DFT results

SnSe, doped with 10^16.5 cm⁻³ Ag and 10^19.4 cm⁻³ Pb, grown at 350 °C with anion share 1 was studied in VASP (PBEsol with hybrid band edges), where its decimal logarithm of the hole number density per cubic centimetre equals 18.31, its EA − EV equals 0.00916 eV, its compensating charge density (log10 of the value in cm⁻³) equals 12.61, its log10 concentration at the solubility limit (at./cm³) equals 18.59 and its supersaturation of the dopant equals -0.232 eV.
lithium-doped SnS with a dopant concentration of 10^15.8 cm⁻³, annealed at 275 °C after growth at 400 °C, an anion share of 1 and a hydrogen partial pressure of 10^−2.5 bar was studied in VASP (PBEsol) (remark: hydrogen from H2 or its compound with the anion, whichever gives it the lower chemical potential), where its decimal logarithm of the hole number density per cubic centimetre equals 19.38, its EA − EV equals 0.00139 eV, its log10 concentration at the solubility limit (at./cm³) equals 20.08 and its supersaturation of the dopant equals -0.691 eV.
GaSe with Be impurities at 10^16.55 cm⁻³, grown at 550 °C under conditions corresponding to 1 on a scale from anion-poor (0) to anion-rich (1) was studied in VASP (PBEsol with hybrid band edges), where its decimal logarithm of the hole number density per cubic centimetre equals 13.67, its compensating charge density (log10 of the value in cm⁻³) equals 16.15 and its supersaturation of the dopant equals 0.134 eV.
hexagonal 4H-SiC grown at T = 2200 °C (anion share 0.7) and doped to 10^19.5 cm⁻³ with aluminum and to 10^19 cm⁻³ with nitrogen was studied in VASP (PBEsol with hybrid band edges), where its decimal logarithm of the hole number density per cubic centimetre equals 15.16 and its supersaturation of the dopant equals -0.695 eV.
Within VASP (PBEsol with hybrid band edges), SnSe, doped with 10^19.4 cm⁻³ K, grown at 400 °C with anion share 1 is found to have a decimal logarithm of the hole number density per cubic centimetre of 19.40, a compensating charge density (log10 of the value in cm⁻³) of 14.43 and a supersaturation of the dopant of 0.123 eV.
Within our DFT code (r2SCAN), ZnTe, doped with 10^15.4 cm⁻³ P and 10^16 cm⁻³ Cl, grown at 475 °C with anion share 0.45 is found to have a decimal logarithm of the hole number density per cubic centimetre of 16.45, an EA − EV of 0.0447 eV, a compensating charge density (log10 of the value in cm⁻³) of 16 and a supersaturation of the dopant of 0.255 eV.
Within VASP (PBEsol with hybrid band edges), GaP with 25% GaAs, doped with 10^17.25 cm⁻³ Be, grown at 1000 °C with anion share 0.5 and 10^−1 bar of hydrogen, annealed at 475 °C is found to have a decimal logarithm of the hole number density per cubic centimetre of 17.22, an EA − EV of 0.0345 eV, a compensating charge density (log10 of the value in cm⁻³) of 14.19 and a supersaturation of the dopant of -1.24 eV.
Within our DFT code (r2SCAN), cubic BN doped with beryllium to a concentration of 10^18.4 cm⁻³ and grown at 1700 °C, anion share 1 and a hydrogen pressure of 10^0 bar (remark: hydrogen from H2 or its compound with the anion, whichever gives it the lower chemical potential) is found to have a decimal logarithm of the hole number density per cubic centimetre of 17.72 and a supersaturation of the dopant of -1.08 eV.
BAs, doped with 10^19 cm⁻³ Be, grown at 900 °C with anion share 0.5 was studied in VASP (PBEsol with hybrid band edges), where its decimal logarithm of the hole number density per cubic centimetre equals 19.00, its log10 concentration at the solubility limit (at./cm³) equals 19.22 and its supersaturation of the dopant equals -0.105 eV.
Within our DFT code (r2SCAN), GaAs, doped with 10^20.44 cm⁻³ Zn, grown at 1000 °C with anion share 0.8 and 10^−1 bar of hydrogen, annealed at 550 °C is found to have a decimal logarithm of the hole number density per cubic centimetre of 20.44, an EA − EV of 0.0222 eV and a supersaturation of the dopant of -0.205 eV.
Within VASP (PBEsol with hybrid band edges), CuInSe2 doped to 10^20.7 cm⁻³ with zinc and prepared at a growth temperature of 650 °C, a copper share of 0.75 and an anion share of 1 is found to have a decimal logarithm of the hole number density per cubic centimetre of 17.00, an EA − EV of 0.0386 eV, a compensating charge density (log10 of the value in cm⁻³) of 20.63 and a supersaturation of the dopant of -0.211 eV.
Within our DFT code (r2SCAN), Ge, doped with 10^20.1 cm⁻³ Ga, grown at 575 °C is found to have a decimal logarithm of the hole number density per cubic centimetre of 20.10, an EA − EV of 0.00847 eV, a log10 concentration at the solubility limit (at./cm³) of 20.73 and a supersaturation of the dopant of -0.425 eV.